Relaxed structures from a DFT study of Cu on Ti's site at the top of the slip by 1/3[-12-10] on (10-10) in Ti (P63/mmc)

They can include metastable forms and reference structures, such as a clean host or a free molecule. Learned potentials proposed many of the starting structures, and made any amorphous part.

A guest at one site (CuTi143, net moment 2.1 μB), relaxed in r2SCAN with the slip held:
144
Lattice="5.8718 -9.2776 0 5.8718 9.2776 0 0.4404 0 23.0666" pbc="T T T"
Ti 5.873 -5.798 0.775
Ti 2.936 -1.161 0.775
Ti 5.871 -1.159 0.777
Ti 8.807 -1.158 0.775
Ti 2.936 3.48 0.775
Ti 5.871 3.478 0.777
Ti 8.807 3.478 0.775
Ti 5.873 8.117 0.775
Ti 4.405 -3.481 1.647
Ti 7.339 -3.474 1.648
Ti 1.468 1.16 1.643
Ti 4.403 1.16 1.642
Ti 10.274 1.16 1.647
Ti 4.405 5.8 1.647
Ti 7.339 5.794 1.648
Ti 7.34 1.16 1.657
Ti 4.402 -5.802 3.318
Ti 7.338 -5.796 3.313
Ti 1.466 -1.162 3.313
Ti 4.406 -1.159 3.31
Ti 7.341 -1.161 3.332
Ti 10.274 -1.157 3.318
Ti 4.406 3.478 3.31
Ti 7.341 3.48 3.332
Ti 5.871 -8.118 4.205
Ti 2.943 -3.486 4.209
Ti 5.866 -3.473 4.216
Ti 8.815 -3.472 4.209
Ti 2.939 1.16 4.2
Ti 5.869 1.16 4.216
Ti 8.805 1.16 4.227
Ti 5.866 5.793 4.216
Ti 5.87 -5.796 5.846
Ti 2.932 -1.179 5.834
Ti 2.932 3.499 5.834
Ti 5.87 8.116 5.846
Ti 5.868 -1.152 5.862
Ti 8.817 -1.155 5.867
Ti 5.868 3.472 5.862
Ti 8.817 3.474 5.867
Ti 1.497 1.16 6.729
Ti 7.337 -3.472 6.769
Ti 4.416 -3.445 6.812
Ti 4.356 1.16 6.765
Ti 7.319 1.16 6.808
Ti 10.298 1.16 6.795
Ti 4.416 5.765 6.812
Ti 7.337 5.792 6.769
Ti 4.438 -5.797 8.343
Ti 7.378 -5.807 8.304
Ti 1.506 -1.151 8.304
Ti 10.31 -1.162 8.343
Ti 7.325 -1.143 8.339
Ti 7.325 3.463 8.339
Ti 4.346 -1.07 8.421
Ti 4.346 3.389 8.421
Ti 2.931 -3.459 9.339
Ti 8.803 -3.499 9.339
Cu 2.783 1.16 9.311
Ti 5.87 -8.118 9.424
Ti 5.898 -3.449 9.401
Ti 8.858 1.16 9.418
Ti 5.898 5.769 9.401
Ti 5.933 1.16 9.543
Ti 4.83 -5.808 10.991
Ti 7.748 -5.77 10.971
Ti 1.877 -1.188 10.971
Ti 7.764 -1.165 10.984
Ti 10.701 -1.15 10.991
Ti 7.764 3.484 10.984
Ti 4.907 -1.187 11.088
Ti 4.907 3.507 11.088
Ti 3.421 1.16 11.815
Ti 3.369 -3.48 12.034
Ti 9.241 -3.478 12.034
Ti 6.288 -8.118 12.064
Ti 6.316 -3.491 12.064
Ti 6.314 1.16 12.121
Ti 9.232 1.16 12.074
Ti 6.316 5.811 12.064
Ti 6.297 -5.794 13.614
Ti 9.245 -1.174 13.611
Ti 3.367 -1.12 13.555
Ti 3.367 3.439 13.555
Ti 9.245 3.493 13.611
Ti 6.297 8.113 13.614
Ti 6.34 -1.174 13.654
Ti 6.34 3.494 13.654
Ti 4.829 -3.459 14.538
Ti 1.91 1.16 14.481
Ti 4.836 1.16 14.513
Ti 4.829 5.778 14.538
Ti 7.795 -3.498 14.553
Ti 7.789 1.16 14.571
Ti 10.716 1.16 14.55
Ti 7.795 5.817 14.553
Ti 4.841 -5.794 16.178
Ti 7.787 -5.813 16.166
Ti 4.834 -1.155 16.175
Ti 7.787 -1.166 16.194
Ti 10.712 -1.165 16.178
Ti 1.915 -1.145 16.166
Ti 4.834 3.474 16.175
Ti 7.787 3.486 16.194
Ti 6.314 -8.118 17.061
Ti 3.375 -3.477 17.08
Ti 6.313 -3.48 17.059
Ti 9.247 -3.482 17.08
Ti 3.378 1.16 17.055
Ti 6.306 1.16 17.064
Ti 9.252 1.16 17.083
Ti 6.313 5.799 17.059
Ti 6.313 -5.798 18.737
Ti 3.374 -1.153 18.741
Ti 6.311 -1.161 18.741
Ti 3.374 3.472 18.741
Ti 6.311 3.48 18.741
Ti 6.313 8.117 18.737
Ti 9.251 -1.162 18.751
Ti 9.251 3.481 18.751
Ti 4.844 -3.477 19.614
Ti 7.78 -3.479 19.615
Ti 1.906 1.16 19.61
Ti 4.846 1.16 19.612
Ti 7.778 1.16 19.612
Ti 10.719 1.16 19.615
Ti 4.844 5.796 19.614
Ti 7.78 5.798 19.615
Ti 4.846 -5.797 21.297
Ti 7.78 -5.799 21.294
Ti 1.908 -1.159 21.294
Ti 4.844 -1.158 21.296
Ti 7.779 -1.161 21.296
Ti 10.718 -1.161 21.297
Ti 4.844 3.478 21.296
Ti 7.779 3.48 21.296
Ti 6.312 -8.118 22.16
Ti 3.376 -3.48 22.16
Ti 6.312 -3.478 22.161
Ti 9.248 -3.478 22.16
Ti 3.376 1.16 22.157
Ti 6.315 1.16 22.161
Ti 9.247 1.16 22.159
Ti 6.312 5.797 22.161

A guest at one site (CuTi143, net moment 1.3 μB), relaxed in r2SCAN with the slip held:
144
Lattice="5.8718 -9.2776 0 5.8718 9.2776 0 0.4404 0 23.0666" pbc="T T T"
Ti 5.864 -5.799 0.787
Ti 2.932 -1.157 0.778
Ti 5.877 -1.162 0.784
Ti 8.804 -1.163 0.778
Ti 2.943 3.479 0.784
Ti 5.867 3.479 0.787
Ti 8.812 3.479 0.782
Ti 5.877 8.12 0.784
Ti 7.342 1.163 1.649
Ti 7.342 5.795 1.649
Ti 4.4 -3.471 1.655
Ti 7.341 -3.492 1.656
Ti 1.47 1.173 1.656
Ti 4.403 1.154 1.657
Ti 10.272 1.152 1.655
Ti 4.403 5.804 1.657
Ti 4.401 -5.799 3.318
Ti 1.474 -1.165 3.31
Ti 4.402 -1.16 3.346
Ti 7.345 -1.154 3.31
Ti 10.274 -1.16 3.346
Ti 4.398 3.479 3.321
Ti 7.341 3.479 3.334
Ti 7.34 -5.799 3.361
Ti 5.882 -8.117 4.208
Ti 2.935 -3.478 4.224
Ti 5.882 -3.48 4.208
Ti 8.8 -3.489 4.222
Ti 2.928 1.17 4.222
Ti 5.87 1.163 4.208
Ti 8.807 1.158 4.224
Ti 5.87 5.795 4.208
Ti 5.811 -5.799 5.848
Ti 5.906 -1.187 5.843
Ti 5.906 8.145 5.843
Ti 8.785 -1.207 5.867
Ti 2.914 -1.112 5.867
Ti 2.982 3.479 5.905
Ti 5.872 3.479 5.867
Ti 8.799 3.479 5.88
Ti 4.389 -3.451 6.757
Ti 4.452 1.133 6.783
Ti 7.34 1.14 6.76
Ti 10.26 1.132 6.757
Ti 4.452 5.825 6.783
Ti 7.34 5.819 6.76
Ti 7.307 -3.61 6.857
Ti 1.435 1.291 6.857
Ti 4.513 -5.799 8.329
Cu 7.349 -5.799 8.343
Ti 7.33 -1.204 8.295
Ti 1.458 -1.116 8.295
Ti 7.308 3.479 8.32
Ti 4.421 -1.18 8.388
Ti 10.293 -1.14 8.388
Ti 4.303 3.479 8.366
Ti 2.936 -3.523 9.335
Ti 8.803 -3.436 9.268
Ti 2.932 1.117 9.268
Ti 8.808 1.204 9.335
Ti 5.884 -8.097 9.414
Ti 5.884 -3.5 9.414
Ti 5.863 1.196 9.43
Ti 5.863 5.763 9.43
Ti 7.734 -5.799 10.869
Ti 7.761 -1.172 10.941
Ti 1.889 -1.147 10.941
Ti 4.87 -1.162 11.049
Ti 10.742 -1.158 11.049
Ti 7.786 3.479 10.977
Ti 4.822 -5.799 11.053
Ti 4.892 3.479 11.077
Ti 3.365 -3.467 12.016
Ti 9.233 -3.506 11.958
Ti 9.236 1.148 12.016
Ti 3.362 1.186 11.958
Ti 6.321 -8.106 12.062
Ti 6.321 -3.492 12.062
Ti 6.33 1.157 12.074
Ti 6.33 5.801 12.074
Ti 6.328 -5.799 13.623
Ti 6.324 -1.163 13.621
Ti 9.239 -1.176 13.585
Ti 3.367 -1.143 13.585
Ti 3.352 3.479 13.591
Ti 6.326 3.479 13.648
Ti 9.238 3.479 13.608
Ti 6.324 8.121 13.621
Ti 4.839 -3.478 14.528
Ti 7.786 -3.48 14.539
Ti 1.914 1.16 14.539
Ti 4.837 1.165 14.521
Ti 10.711 1.159 14.528
Ti 4.837 5.794 14.521
Ti 7.786 1.158 14.554
Ti 7.786 5.8 14.554
Ti 4.841 -5.799 16.176
Ti 7.784 -5.799 16.18
Ti 1.914 -1.157 16.183
Ti 4.839 -1.157 16.169
Ti 7.786 -1.163 16.183
Ti 10.711 -1.162 16.169
Ti 4.836 3.479 16.175
Ti 7.786 3.479 16.196
Ti 6.311 -8.119 17.063
Ti 3.38 -3.478 17.077
Ti 6.311 -3.478 17.063
Ti 9.25 -3.479 17.072
Ti 3.378 1.16 17.072
Ti 6.308 1.16 17.063
Ti 9.252 1.159 17.077
Ti 6.308 5.798 17.063
Ti 6.311 -5.799 18.742
Ti 3.377 -1.158 18.745
Ti 6.312 -1.16 18.74
Ti 9.249 -1.162 18.745
Ti 3.377 3.479 18.747
Ti 6.308 3.479 18.745
Ti 9.252 3.479 18.75
Ti 6.312 8.118 18.74
Ti 4.845 -3.477 19.618
Ti 7.779 -3.481 19.616
Ti 1.907 1.162 19.616
Ti 4.845 1.158 19.618
Ti 7.779 1.161 19.615
Ti 10.717 1.158 19.618
Ti 4.845 5.8 19.618
Ti 7.779 5.798 19.615
Ti 4.847 -5.799 21.299
Ti 7.779 -5.799 21.307
Ti 1.908 -1.161 21.296
Ti 4.845 -1.159 21.303
Ti 7.779 -1.159 21.296
Ti 10.717 -1.16 21.303
Ti 4.843 3.479 21.299
Ti 7.779 3.479 21.303
Ti 6.313 -8.118 22.169
Ti 3.377 -3.479 22.164
Ti 6.313 -3.479 22.169
Ti 9.248 -3.48 22.165
Ti 3.376 1.161 22.165
Ti 6.311 1.16 22.167
Ti 9.249 1.16 22.164
Ti 6.311 5.798 22.167

A guest at one site (CuTi143, net moment 0.5 μB), relaxed in r2SCAN with the slip held:
144
Lattice="5.8718 -9.2776 0 5.8718 9.2776 0 0.4404 0 23.0666" pbc="T T T"
Ti 5.869 -5.798 0.773
Ti 2.938 -1.16 0.772
Ti 5.873 -1.16 0.789
Ti 8.807 -1.161 0.784
Ti 2.938 3.479 0.772
Ti 5.873 3.479 0.789
Ti 8.807 3.48 0.784
Ti 5.869 8.117 0.773
Ti 7.341 -3.473 1.646
Ti 1.47 1.16 1.65
Ti 10.274 1.16 1.65
Ti 7.341 5.792 1.646
Ti 4.402 -3.476 1.657
Ti 4.404 1.16 1.651
Ti 7.342 1.16 1.66
Ti 4.402 5.796 1.657
Ti 4.405 -5.8 3.323
Ti 7.34 -5.773 3.305
Ti 1.468 -1.185 3.305
Ti 4.399 -1.152 3.33
Ti 10.277 -1.158 3.323
Ti 7.344 -1.147 3.338
Ti 4.399 3.471 3.33
Ti 7.344 3.466 3.338
Ti 5.916 -8.118 4.178
Ti 2.941 -3.468 4.222
Ti 5.864 -3.48 4.212
Ti 8.813 -3.49 4.222
Ti 2.887 1.16 4.191
Ti 5.847 1.16 4.231
Ti 8.84 1.16 4.24
Ti 5.864 5.799 4.212
Ti 5.889 -5.848 5.857
Ti 5.865 -1.158 5.856
Ti 8.818 -1.163 5.856
Ti 2.915 -1.106 5.885
Ti 2.915 3.426 5.885
Ti 5.865 3.477 5.856
Ti 8.818 3.483 5.856
Ti 5.889 8.167 5.857
Ti 7.324 -3.528 6.745
Cu 1.448 1.16 6.692
Ti 7.324 5.847 6.745
Ti 4.413 -3.464 6.762
Ti 4.408 1.16 6.841
Ti 7.339 1.16 6.78
Ti 4.413 5.783 6.762
Ti 10.304 1.16 6.852
Ti 7.326 -5.818 8.267
Ti 7.342 -1.161 8.303
Ti 1.454 -1.141 8.267
Ti 7.342 3.48 8.303
Ti 4.381 -5.754 8.374
Ti 4.439 -1.171 8.423
Ti 10.253 -1.204 8.374
Ti 4.439 3.49 8.423
Ti 2.873 1.16 9.201
Ti 5.867 -8.118 9.333
Ti 2.901 -3.456 9.311
Ti 8.773 -3.503 9.311
Ti 8.821 1.16 9.356
Ti 5.917 -3.485 9.45
Ti 5.904 1.16 9.465
Ti 5.917 5.805 9.45
Ti 7.757 -5.841 10.882
Ti 7.751 -1.181 10.938
Ti 1.885 -1.117 10.882
Ti 7.751 3.5 10.938
Ti 4.85 -5.804 11.046
Ti 10.722 -1.155 11.046
Ti 4.891 -1.159 11.105
Ti 4.891 3.478 11.105
Ti 6.316 -8.118 12.029
Ti 3.357 -3.467 11.996
Ti 9.229 -3.492 11.996
Ti 3.383 1.16 11.966
Ti 9.212 1.16 12.04
Ti 6.329 -3.496 12.09
Ti 6.344 1.16 12.109
Ti 6.329 5.815 12.09
Ti 6.324 -5.811 13.617
Ti 3.358 -1.151 13.599
Ti 6.335 -1.163 13.645
Ti 9.231 -1.17 13.601
Ti 3.358 3.47 13.599
Ti 6.335 3.482 13.645
Ti 9.231 3.489 13.601
Ti 6.324 8.131 13.617
Ti 4.841 -3.476 14.528
Ti 1.915 1.16 14.532
Ti 4.84 1.16 14.53
Ti 10.709 1.16 14.524
Ti 4.841 5.795 14.528
Ti 7.782 -3.486 14.555
Ti 7.788 1.16 14.577
Ti 7.782 5.805 14.555
Ti 4.839 -5.799 16.17
Ti 7.783 -5.805 16.185
Ti 1.911 -1.154 16.185
Ti 4.84 -1.159 16.177
Ti 7.786 -1.165 16.199
Ti 10.711 -1.159 16.17
Ti 4.84 3.478 16.177
Ti 7.786 3.484 16.199
Ti 6.309 -8.118 17.063
Ti 3.38 -3.476 17.076
Ti 6.308 -3.481 17.069
Ti 9.252 -3.482 17.076
Ti 3.379 1.16 17.073
Ti 6.309 1.16 17.071
Ti 9.252 1.16 17.084
Ti 6.308 5.8 17.069
Ti 6.309 -5.8 18.742
Ti 3.377 -1.158 18.747
Ti 6.31 -1.161 18.747
Ti 3.377 3.477 18.747
Ti 6.31 3.48 18.747
Ti 6.309 8.12 18.742
Ti 9.252 -1.162 18.75
Ti 9.252 3.482 18.75
Ti 4.845 -3.477 19.621
Ti 7.779 -3.478 19.615
Ti 1.908 1.16 19.616
Ti 4.846 1.16 19.619
Ti 7.78 1.16 19.619
Ti 10.716 1.16 19.62
Ti 4.845 5.797 19.621
Ti 7.779 5.798 19.615
Ti 4.847 -5.799 21.301
Ti 7.779 -5.795 21.299
Ti 1.907 -1.163 21.299
Ti 4.843 -1.158 21.303
Ti 7.78 -1.158 21.302
Ti 10.719 -1.159 21.301
Ti 4.843 3.477 21.303
Ti 7.78 3.478 21.302
Ti 6.316 -8.118 22.164
Ti 3.378 -3.482 22.164
Ti 6.31 -3.475 22.166
Ti 9.25 -3.476 22.164
Ti 3.373 1.16 22.163
Ti 6.312 1.16 22.173
Ti 9.249 1.16 22.17
Ti 6.31 5.794 22.166

A guest at one site (CuTi143), relaxed in r2SCAN with the slip held:
144
Lattice="5.8718 -9.2776 0 5.8718 9.2776 0 0.4404 0 23.0666" pbc="T T T"
Ti 5.901 -5.799 0.727
Ti 5.843 3.479 0.726
Ti 5.872 -1.159 0.794
Ti 8.808 -1.219 0.769
Ti 2.936 -1.101 0.769
Cu 2.935 3.479 0.791
Ti 8.808 3.479 0.769
Ti 5.872 8.118 0.794
Ti 4.407 -3.479 1.631
Ti 7.366 -3.509 1.625
Ti 1.494 1.19 1.625
Ti 4.377 1.19 1.625
Ti 7.337 1.16 1.631
Ti 10.279 1.159 1.631
Ti 4.377 5.768 1.625
Ti 7.337 5.799 1.631
Ti 4.427 -5.799 3.289
Ti 7.399 -5.799 3.308
Ti 1.47 -1.16 3.303
Ti 4.401 -1.16 3.302
Ti 7.342 -1.16 3.303
Ti 10.273 -1.16 3.302
Ti 4.345 3.479 3.309
Ti 7.317 3.479 3.289
Ti 5.88 -8.113 4.185
Ti 2.936 -3.492 4.187
Ti 5.88 -3.484 4.185
Ti 8.808 -3.454 4.226
Ti 2.936 1.134 4.226
Ti 5.864 1.164 4.184
Ti 8.808 1.172 4.187
Ti 5.864 5.794 4.184
Ti 5.881 -5.799 5.828
Ti 2.936 -1.169 5.841
Ti 5.872 -1.16 5.826
Ti 8.808 -1.15 5.841
Ti 2.935 3.479 5.834
Ti 5.863 3.479 5.826
Ti 8.808 3.479 5.824
Ti 5.872 8.118 5.826
Ti 4.405 -3.482 6.757
Ti 7.338 -3.477 6.781
Ti 1.466 1.157 6.781
Ti 4.406 1.157 6.779
Ti 7.339 1.162 6.757
Ti 10.276 1.163 6.757
Ti 4.406 5.801 6.779
Ti 7.339 5.797 6.757
Ti 4.406 -5.799 8.331
Ti 7.341 -5.799 8.337
Ti 1.466 -1.165 8.337
Ti 4.407 -1.165 8.336
Ti 7.338 -1.155 8.337
Ti 10.278 -1.154 8.336
Ti 4.402 3.479 8.334
Ti 7.337 3.479 8.326
Ti 5.871 -8.117 9.382
Ti 2.934 -3.483 9.376
Ti 5.871 -3.48 9.382
Ti 8.809 -3.476 9.385
Ti 2.937 1.157 9.385
Ti 5.873 1.162 9.383
Ti 8.806 1.164 9.376
Ti 5.873 5.796 9.383
Ti 4.846 -5.799 11.006
Ti 7.784 -5.799 11.01
Ti 1.908 -1.163 11.006
Ti 4.844 -1.162 11.006
Ti 7.78 -1.156 11.006
Ti 10.716 -1.158 11.006
Ti 4.842 3.479 11.006
Ti 7.778 3.479 11
Ti 3.376 -3.481 12.047
Ti 9.248 1.162 12.047
Ti 6.314 -8.118 12.052
Ti 6.314 -3.479 12.052
Ti 9.248 -3.48 12.054
Ti 3.377 1.161 12.054
Ti 6.31 1.16 12.052
Ti 6.31 5.798 12.052
Ti 6.313 -5.799 13.622
Ti 3.376 -1.16 13.619
Ti 6.312 -1.16 13.622
Ti 9.248 -1.159 13.619
Ti 3.377 3.479 13.628
Ti 6.311 3.479 13.621
Ti 9.248 3.479 13.623
Ti 6.312 8.118 13.622
Ti 4.845 -3.479 14.551
Ti 7.78 -3.48 14.557
Ti 1.908 1.161 14.557
Ti 4.844 1.161 14.558
Ti 7.779 1.159 14.551
Ti 10.717 1.16 14.551
Ti 4.844 5.797 14.558
Ti 7.779 5.799 14.551
Ti 4.849 -5.799 16.195
Ti 7.778 -5.799 16.202
Ti 1.911 -1.16 16.192
Ti 4.841 -1.16 16.192
Ti 7.783 -1.159 16.192
Ti 10.713 -1.159 16.192
Ti 4.847 3.479 16.202
Ti 7.775 3.479 16.195
Ti 6.315 -8.122 17.085
Ti 3.376 -3.481 17.078
Ti 6.315 -3.475 17.085
Ti 9.248 -3.49 17.087
Ti 3.376 1.171 17.087
Ti 6.309 1.155 17.085
Ti 9.248 1.162 17.078
Ti 6.309 5.803 17.085
Ti 3.376 -1.152 18.741
Ti 9.248 -1.168 18.741
Ti 6.31 -5.799 18.76
Ti 6.312 -1.16 18.771
Ti 3.377 3.479 18.791
Ti 6.314 3.479 18.759
Ti 9.248 3.479 18.759
Ti 6.312 8.118 18.771
Ti 4.835 -3.474 19.613
Ti 7.783 -3.489 19.634
Ti 1.911 1.17 19.634
Ti 4.841 1.169 19.634
Ti 7.789 1.155 19.613
Ti 10.707 1.155 19.613
Ti 4.841 5.789 19.634
Ti 7.789 5.804 19.613
Ti 4.847 -5.799 21.303
Ti 7.801 -1.174 21.303
Ti 10.695 -1.174 21.303
Ti 1.929 -1.146 21.303
Ti 4.824 -1.146 21.303
Ti 7.777 3.479 21.303
Ti 7.753 -5.799 21.363
Ti 4.872 3.479 21.362
Ti 6.291 -8.146 22.145
Ti 6.291 -3.451 22.145
Ti 6.334 1.131 22.145
Ti 6.334 5.827 22.145
Ti 3.376 -3.472 22.155
Ti 9.248 -3.525 22.2
Ti 3.377 1.206 22.2
Ti 9.248 1.153 22.155

A guest at one site (CuTi143, net moment 0.1 μB), relaxed in r2SCAN with the slip held:
144
Lattice="5.8718 -9.2776 0 5.8718 9.2776 0 0.4404 0 23.0666" pbc="T T T"
Ti 5.848 3.479 0.745
Ti 8.832 3.479 0.746
Ti 5.931 -5.799 0.767
Ti 2.933 -1.159 0.76
Ti 5.875 -1.161 0.76
Ti 8.805 -1.161 0.76
Ti 2.875 3.479 0.766
Ti 5.875 8.119 0.76
Ti 4.411 -3.484 1.624
Ti 4.396 1.165 1.624
Ti 7.34 1.174 1.627
Ti 10.283 1.165 1.624
Ti 4.396 5.793 1.624
Ti 7.34 5.784 1.627
Ti 7.34 -3.453 1.664
Ti 1.468 1.133 1.664
Ti 4.41 -5.799 3.302
Ti 7.339 -5.799 3.307
Ti 1.468 -1.167 3.315
Ti 4.404 -1.16 3.3
Ti 7.34 -1.152 3.315
Ti 10.276 -1.159 3.3
Ti 4.398 3.479 3.301
Ti 7.34 3.479 3.299
Ti 5.869 -8.119 4.211
Ti 2.936 -3.481 4.191
Ti 5.869 -3.478 4.211
Ti 8.81 -3.478 4.211
Ti 2.939 1.158 4.211
Ti 5.871 1.161 4.19
Ti 8.808 1.162 4.191
Ti 5.871 5.797 4.19
Ti 5.875 -5.799 5.84
Ti 2.939 -1.165 5.838
Ti 5.87 -1.155 5.838
Ti 8.811 -1.154 5.838
Ti 2.933 3.479 5.839
Ti 5.869 3.479 5.828
Ti 8.81 3.479 5.83
Ti 5.87 8.113 5.838
Ti 4.405 -3.481 6.772
Ti 7.34 -3.475 6.774
Ti 1.468 1.156 6.774
Ti 4.403 1.16 6.772
Ti 7.339 1.163 6.767
Ti 10.276 1.162 6.772
Ti 4.403 5.798 6.772
Ti 7.339 5.795 6.767
Ti 4.4 -5.799 8.343
Ti 7.34 -5.799 8.343
Ti 1.469 -1.162 8.342
Ti 4.404 -1.16 8.341
Ti 7.341 -1.158 8.342
Ti 10.276 -1.159 8.341
Ti 4.406 3.479 8.337
Ti 7.338 3.479 8.337
Ti 5.872 -8.116 9.388
Ti 2.934 -3.479 9.384
Ti 5.872 -3.481 9.388
Ti 8.81 -3.481 9.391
Ti 2.938 1.161 9.391
Ti 5.872 1.159 9.385
Ti 8.806 1.159 9.384
Ti 5.872 5.799 9.385
Ti 4.848 -5.799 11.015
Ti 7.782 -5.799 11.019
Ti 1.908 -1.16 11.011
Ti 4.844 -1.159 11.012
Ti 7.78 -1.159 11.011
Ti 10.715 -1.16 11.012
Ti 4.841 3.479 11.006
Ti 7.78 3.479 11.011
Ti 6.313 -8.116 12.058
Ti 3.377 -3.48 12.052
Ti 6.313 -3.481 12.058
Ti 9.248 -3.481 12.06
Ti 3.376 1.161 12.06
Ti 6.31 1.16 12.052
Ti 9.249 1.16 12.052
Ti 6.31 5.798 12.052
Ti 6.31 -5.799 13.636
Ti 3.374 -1.16 13.625
Ti 6.314 -1.16 13.625
Ti 9.246 -1.159 13.625
Ti 3.38 3.479 13.635
Ti 6.307 3.479 13.627
Ti 9.252 3.479 13.628
Ti 6.314 8.118 13.625
Ti 7.78 1.161 14.55
Ti 7.78 5.797 14.55
Ti 4.846 -3.475 14.557
Ti 7.781 -3.49 14.561
Ti 1.909 1.171 14.561
Ti 4.842 1.155 14.558
Ti 10.718 1.156 14.557
Ti 4.842 5.803 14.558
Ti 4.842 -5.799 16.198
Ti 7.781 -5.799 16.232
Ti 1.908 -1.153 16.179
Ti 4.844 -1.16 16.211
Ti 7.78 -1.166 16.179
Ti 10.716 -1.16 16.211
Ti 4.846 3.479 16.198
Ti 7.78 3.479 16.196
Ti 6.315 -8.109 17.089
Ti 3.367 -3.474 17.071
Ti 6.315 -3.488 17.089
Ti 9.245 -3.488 17.09
Ti 3.374 1.169 17.09
Ti 6.321 1.155 17.071
Ti 9.239 1.155 17.071
Ti 6.321 5.803 17.071
Ti 9.251 3.479 18.75
Ti 6.282 -5.799 18.809
Ti 6.334 -1.174 18.752
Ti 9.227 -1.174 18.752
Ti 3.355 -1.146 18.752
Ti 3.407 3.479 18.809
Ti 6.309 3.479 18.75
Ti 6.334 8.132 18.752
Ti 4.821 -3.449 19.602
Ti 4.867 1.129 19.602
Ti 10.693 1.13 19.602
Ti 7.78 1.153 19.612
Ti 4.867 5.829 19.602
Ti 7.78 5.805 19.612
Ti 7.78 -3.527 19.654
Ti 1.909 1.207 19.654
Ti 4.872 -5.799 21.247
Ti 4.816 3.479 21.246
Cu 7.778 -5.799 21.309
Ti 4.845 -1.16 21.32
Ti 7.781 -1.219 21.292
Ti 10.716 -1.159 21.32
Ti 1.909 -1.101 21.292
Ti 7.78 3.479 21.291
Ti 6.34 -8.084 22.14
Ti 3.379 -3.478 22.147
Ti 6.34 -3.513 22.14
Ti 9.221 -3.512 22.139
Ti 3.349 1.193 22.139
Ti 6.31 1.159 22.146
Ti 9.251 1.159 22.147
Ti 6.31 5.799 22.146
